Computed values

According to r2SCAN+rVV10, NMe2Pr adsorbed on α-cristobalite SiO2(101) with 4.9 single silanols per nm² (coverage 0.61 per nm², intact) has a substrate deformation energy E_def,sub of 0.26 eV, an energy cost of distorting the adsorbate from its free geometry to its adsorbed geometry of 0.03 eV, an interaction energy (E_int) of the distorted fragments, adsorbate and surface of -1.27 eV and a non-local dispersion part of the adsorption energy of -0.31 eV.
According to r2SCAN+rVV10, O(ads) on amorphous HfO2, OH coverage 6.7 groups/nm² (coverage 0.84 per nm²) (remark: one small patch, and a learned potential made the glass; a bond of the surface opens) has a substrate deformation energy E_def,sub of 1.60 eV, an interaction energy (E_int) of the distorted fragments, adsorbate and surface of -4.24 eV, a non-local dispersion part of the adsorption energy of -0.11 eV, a zero-point energy change upon adsorption (ΔZPE) of 0.09 eV and a highest harmonic wavenumber of the adsorbate of 905 cm-1.
At the r2SCAN+rVV10 level, MeNH2 adsorbed on bare Si(100), with buckled dimers (p(2×2)) (coverage 0.85 per nm², intact) shows a substrate deformation energy E_def,sub of 0.20 eV, an energy cost of distorting the adsorbate from its free geometry to its adsorbed geometry of 0.03 eV, an interaction energy (E_int) of the distorted fragments, adsorbate and surface of -2.15 eV and a non-local dispersion part of the adsorption energy of -0.21 eV.
According to r2SCAN+rVV10, W(CO)6 on an amorphous Al2O3 film surface with [OH] = 7.2 nm⁻² (coverage 0.90 per nm², intact) (remark: one small patch, and a learned potential made the glass; the surface is metastable, as it has a lower form; a bond of the surface opens) has a substrate deformation energy E_def,sub of 0.04 eV, an energy cost of distorting the adsorbate from its free geometry to its adsorbed geometry of 0.03 eV, an interaction energy (E_int) of the distorted fragments, adsorbate and surface of -0.88 eV and a non-local dispersion part of the adsorption energy of -0.44 eV.